formula	case	method	remark	result
P4mm PbTiO3(001) ferroelectric capacitor with SrO-terminated SrRuO3(001) top and bottom electrodes in short circuit	17 cation planes thick, ending in TiO2, cubic perovskite SrRuO3 strained to fit the film, abrupt single-domain model, with Zr in place of all the outermost cations at its top interface, polarized toward the top interface, at the interface that the polarization points toward	r²SCAN+rVV10	not checked against measurements	areal density of contacts from the film's Zr to the electrode's O 6.6 per nm²; shortest length of contacts from the film's Zr to the electrode's O 2.01 Å; mean length of contacts from the film's Zr to the electrode's O 2.01 Å; areal density of contacts from the film's Zr to the electrode's Sr 26.6 per nm²; shortest length of contacts from the film's Zr to the electrode's Sr 3.67 Å; mean length of contacts from the film's Zr to the electrode's Sr 3.67 Å
a shorted capacitor of polar (Pca21) Hf0.5Zr0.5O2 (001) between O-ended RuO2(100) electrodes	8 cation planes thick, ordered alloy, rutile RuO2 strained to fit the film, abrupt single-domain model, polarization counted from cubic fluorite, at the interface that the polarization points toward	r²SCAN+rVV10	not checked against measurements; the film became distorted at an interface; the film reconstructed here	areal density of contacts from the film's Zr to the electrode's O 6.3 per nm²; shortest length of contacts from the film's Zr to the electrode's O 2.04 Å; mean length of contacts from the film's Zr to the electrode's O 2.21 Å; areal density of contacts from the film's Hf to the electrode's Ru 7.6 per nm²; shortest length of contacts from the film's Hf to the electrode's Ru 2.68 Å; mean length of contacts from the film's Hf to the electrode's Ru 3.33 Å
P4mm BaTiO3(001) ferroelectric capacitor with SrO-terminated SrRuO3(001) top and bottom electrodes in short circuit	17 cation planes thick, ending in TiO2, cubic perovskite SrRuO3 strained to fit the film, abrupt single-domain model, with Zr in place of all the outermost cations at its top interface, polarized away from the top interface, at the interface that the polarization points away from	r²SCAN+rVV10	not checked against measurements	areal density of contacts from the film's Zr to the electrode's O 6.4 per nm²; shortest length of contacts from the film's Zr to the electrode's O 2.19 Å; mean length of contacts from the film's Zr to the electrode's O 2.19 Å; areal density of contacts from the film's O to the electrode's Sr 25.4 per nm²; shortest length of contacts from the film's O to the electrode's Sr 2.75 Å; mean length of contacts from the film's O to the electrode's Sr 2.75 Å